a-InGaZnO (In:Ga:Zn = 3:1:1), O atom (bonded to 2 In and 2 Zn; 3.33 Å from the defect) at interstitial H (charge -1; as a hydroxyl; nearest metals In at 2.7 Å, In at 2.8 Å, In at 2.9 Å, In at 3.0 Å and Zn at 3.1 Å)
functional: LAK on r2SCAN geometries
remark: such values missed their lab check; a learned potential made the glass; metals trap two of the electrons, and in HSE06 such forms are almost never as stable as charge +1; includes a lasting rearrangement of the glass
¹⁷O NMR quadrupolar coupling parameter C_Q: 2.14 MHz

MnP-structured NiSi(010) with 1 Ti adatom/cell, surface unit cell of area 114 Å²
functional: r2SCAN
remark: not checked against measurements
share of surface-reflected electrons that conserve k∥: 0.50
interband reflection fraction for electrons: 0.50

interstitial H in amorphous In-Ga-Zn oxide (In:Ga:Zn = 2:1:2), 161-atom sample no. 2
functional: HSE06 (relaxed in HSE06) + transition-state theory with r2SCAN prefactors
remark: a learned potential made the glass; the activation energy is too high, to judge by measurements
common logarithm of the defect's diffusion coefficient in cm² s⁻¹, charge state +1, 100 °C: -21.2
common logarithm of the defect's diffusion coefficient in cm² s⁻¹, charge state +1, 200 °C: -16.9
common logarithm of the defect's diffusion coefficient in cm² s⁻¹, charge state +1, 300 °C: -14.1
common logarithm of the defect's diffusion coefficient in cm² s⁻¹, charge state +1, 400 °C: -12.1

cubic Ag [Fm-3m], substitutional Co on the Ag site at the (111) intrinsic stacking fault
functional: r2SCAN
μ(Co) at the nearest site to the fault plane: 2.00 μ_B
m_Co away from the fault (bulk-like site): 2.02 μ_B

tetragonal CuAl$_2$ [I4/mcm], native Cu interstitial
functional: r2SCAN
remark: not checked against measurements
activation volume of migration along the c axis: 2.1 Å^3
attempt frequency ν* along the c axis (Vineyard): 18 THz
absolute value of the imaginary vibrational frequency at the transition state for the jump along the c axis: 1.3 THz

gaseous TaH5⁺, doublet, rearranged, cation of: tantalum pentahydride
functional: ωB97X-D3(BJ)
net atomic charge of tantalum in the Hirshfeld scheme: 0.98 e
lowest Hirshfeld partial charge on any H atom: -0.06 e
most positive Hirshfeld charge on a single H atom: 0.10 e
Hirshfeld spin population on the Ta atom: 0.90
lowest Hirshfeld atomic spin density among the H atoms: 0.00
highest H Hirshfeld spin population: 0.05

intermediate complex on the reactant side of the transition state for the gas-phase insertion IrCl(CO)$_3$ + SiCl$_2$ → Ir(SiCl$_3$)(CO)$_3$, multiplicity = 1
functional: ωB97X-D3(BJ)
entropy change from the isolated reactants at 298 K and 1 bar: -175.9 J/(mol K)
Hirshfeld charge of the first reactant fragment: -0.08 e

reaction MoO(acac)2(OH)* → MoO(acac)2* + OH* on Mo(110), acac: acetylacetonate
functional: rev-vdW-DF2
remark: this method puts whole depositions too far uphill
ΔE$_{rxn}$ (species adsorbed separately): -0.71 eV

clean Co(0001) compared with amorphous HfO$_2$ with an OH density of 6.7 nm⁻², initial uptake of tetrakis(dimethylamido)hafnium after the inhibitor acetylacetone (enol) (100 Pa; a layer with a one-molecule gap in each cell wherever it stays), precursor partial pressure 10 Pa
functional: transition-state theory on rev-vdW-DF2//r2SCAN+rVV10 (no better than guessing on published processes)
remark: this method missed its lab check on sticking probabilities; first steps on ideal surfaces, not a film's selectivity; one patch of a glass that a learned potential made; the limits are for a further step that takes 1 s or no time; this approach missed its lab check on selectivity; uptake on Co(0001) may be too high; uptake on HfO2 is rough
lower bound on log10(r$_{uptake}$ on Co(0001) / r$_{uptake}$ on HfO$_2$) at 150 °C: 3.2
lower bound on log10(r$_{uptake}$ on Co(0001) / r$_{uptake}$ on HfO$_2$) at 250 °C: 2.8
upper limit of the common logarithm of the uptake rate on Co(0001) divided by that on HfO$_2$, 150 °C: 12.7
upper limit of the common logarithm of the uptake rate on Co(0001) divided by that on HfO$_2$, 250 °C: 10.4

a-InGaZnO$_4$ (low density, 5.53 g/cc), O atom (bonded to 4 In; 3.24 Å from the defect) at an O vacancy holding two H (charge 0; as two H on metals; the missing O was bonded to 1 In, 1 Ga and 1 Zn; nearest metals Zn at 2.6 Å, In at 2.6 Å, Ga at 2.7 Å, Zn at 2.9 Å and Zn at 3.2 Å)
functional: r2SCAN
remark: such values missed their lab check; a learned potential made the glass
¹⁷O NMR quadrupolar coupling parameter C_Q: 2.69 MHz
EFG tensor asymmetry: 0.81

interstitial-type H defect near the boundary of non-crystalline Al$_2$O$_3$ on non-crystalline InGaZnO$_4$, on the a-InGaZnO$_4$ side, 2.1 Å from interface 1, bonds: 1 O at charge +1, 1 Zn at charge -1
functional: TASK
remark: one site in one model; shallow levels aren't counted
only stable charge state within the gap of amorphous InGaZnO$_4$: 1 e

fluorite-type AuGa$_2$, structure optimized with r2SCAN
functional: HSE06
ρλ at constant λ: 10.5 ×10⁻¹⁶ Ω m²

organosilicate glass (SiCOH) with CH2 as a quarter of its bridges (modelled as Si32C16O48H32), one HCl molecule
functional: transition-state theory on r2SCAN+rVV10
remark: not checked against measurements; the glass is a bond-switching model; uncertain by an order of magnitude or more; a real film may be far more permeable; in some cells the top is approximate, as no saddle converged, or what the saddle joins is unconfirmed, or the barrier is only a lower bound for its path, or a lower path may be missing
log10 P (P in mol m⁻¹ s⁻¹ Pa⁻¹, dilute gas, 200 °C, median of 5 cells): -22.2
log10 P (P in mol m⁻¹ s⁻¹ Pa⁻¹, dilute gas, 400 °C, median of 5 cells): -20.0

Rh(111) with adsorbed COS and no other surface species or termination layer, associative (non-dissociative) adsorption at 1.01 nm⁻²
functional: r2SCAN+rVV10
remark: this method missed its lab check; at best metastable, as a reacted form is lower in r2SCAN+rVV10
adsorption energy E$_{ads}$ (negative = exothermic): -0.83 eV

fluorinated α-Al$_2$O$_3$(0001) with 10.2 F/nm², ligand transfer F* + AlCl(CH3)2 → CH3* + AlFCl(CH3), which hands CH3 to a top Al atom (originally bonded to 2 O and 2 F), 1.37 nm² slab cell
functional: transition-state theory on r2SCAN+rVV10
remark: this method missed its lab check on barriers; a higher saddle may lie on the way; the products lie above the transition state; the starting site has a lower form
log10 of the kinetic constant in s⁻¹ for the adsorbed molecule passing over the barrier at 150 °C: 3.7
log10 of the kinetic constant in s⁻¹ for the adsorbed molecule passing over the barrier at 250 °C: 5.4
log10 of the kinetic constant in s⁻¹ for the adsorbed molecule passing over the barrier at 350 °C: 6.5

trigonal Ni$_2$Al$_3$ [P-3m1], interstitial O atom, p(H$_2$O) = p(H$_2$) = 1 bar, assuming no compound formation
functional: r2SCAN+rVV10 on rescaled r2SCAN geometries
remark: not checked against measurements; beyond the dilute limit, so only a formal value
log₁₀ solubility of O (O/host atomic ratio) at 100 °C: 3.9
log₁₀ solubility of O (O/host atomic ratio) at 400 °C: 1.5
log₁₀ solubility of O (O/host atomic ratio) at 800 °C: 0.5

tetragonal P42/nmc Hf$_{0.5}$Zr$_{0.5}$O$_2$ with Sc and W substituting 6.25% and 3.12% of the cations, respectively, fully relaxed, single Zr$_{15}$Hf$_{14}$Sc$_2$WO$_{64}$ SQS
functional: r2SCAN
remark: not checked against measurements
average high-frequency dielectric constant ε$_∞$: 4.93

bare C54-phase TiSi$_2$(001), reaction Hf(OiPr)4 → C12H27HfO4* + H* (by C-H scission; Hf(OiPr)4 = tetraisopropoxohafnium), in-plane cell area 1.57 nm²
functional: r2SCAN+rVV10
remark: the slab has a lower form
partial charge of the reacting Ti atom at the transition state from Bader analysis: 1.39 e
partial charge of the reacting C atom at the transition state from Bader analysis: -0.34 e
partial charge of the reacting H atom at the transition state from Bader analysis: -0.27 e

Si dangling bond (backed by two Si and one O) with B in place of the Si near the interface of HfO2/SiO2 on Si(001), depth 0.6 Å in the Si, upper (001) face against SiO$_2$, interface 1
functional: HSE06
remark: one site in one model; its depth differs with its charge; this method missed its lab check
isotropic 29Si hyperfine parameter at the most spin-polarized atom in charge state +1: -214.5 MHz

bare Mo(110) versus AlN(0001), with NH2 on three in four of the top Al atoms and NH3 on the rest, initial uptake of MoCl5 after the inhibitor ethanol (100 Pa; a full layer wherever it stays), precursor at 10 Pa
functional: transition-state theory on optB88-vdW//r2SCAN+rVV10 (no better than guessing on published processes)
remark: r2SCAN+rVV10 missed its lab check on sticking probabilities; first steps on ideal surfaces, not a film's selectivity; this approach missed its lab check on selectivity; uptake on AlN may be too low; uptake on Mo(110) is rough
lg of the substrate-to-substrate uptake rate ratio, Mo(110) divided by AlN, T = 250 °C: 2.9
lg of the substrate-to-substrate uptake rate ratio, Mo(110) divided by AlN, T = 400 °C: 3.4
lg of the substrate-to-substrate uptake rate ratio, Mo(110) divided by AlN, T = 550 °C: 3.5

the transition state of the gas-phase reaction HfCp2Cl2 + B(OH)(OSiH3)2 → Hf(OB(OSiH3)2)CpCl2 + CpH, singlet path; second reactant: a molecular model of boron's hydroxyl; surface modeled: silica
functional: ωB97X-D3(BJ)
d(Hf–C) of the breaking bond: 2.55 Å
Hf-C Mayer bond order (breaking bond): 0.75
d(H–O) of the breaking bond: 1.27 Å
H-O Mayer bond order (breaking bond): 0.30
r_Hf–O (forming bond): 2.11 Å
Hf–O Mayer bond order (forming bond): 0.57

hydrogen-terminated germanium (110) with one Ge-H bond per top-layer atom, etch step (*Ge)(*GeH)2GeH + HF(g) + H2O(g) → (*Ge)(*GeH)2GeF + H2(g) + H2O(g) (HF replacing H, with H2O as the proton's relay), A$_{cell}$ = 1.36 nm²
functional: r2SCAN+rVV10
remark: its k-points omit Γ, so the gap may be too wide
lowest unoccupied eigenvalue of the reacted slab, referenced to the vacuum level, with no gas-phase products present: -3.05 eV

amorphous SiBCN with 8% H (modelled as Si28B24N54C8H10), reaction Si-N + H2 → Si-H + H-N of one molecule with one Si-N bond, at one 1.77 Å bond picked as typical, with the attacked Si bonded to 4 N, and the leaving N to 1 B and 2 Si at angles of 110° and 130° to the bond
functional: r2SCAN+rVV10
remark: not checked against measurements; the glass is a bond-switching model; this glass's gap and easiest reactions may be those of defects
reactant complex energy with respect to the isolated molecule and the empty glass: -0.17 eV

hexagonal Os [P6$_3$/mmc], O on an interstitial site at the deformation-type I2 stacking fault on (0001)
functional: r2SCAN
remark: not checked against measurements
segregation energy for the most stable site in the planar fault, with negative values meaning binding: -1.698 eV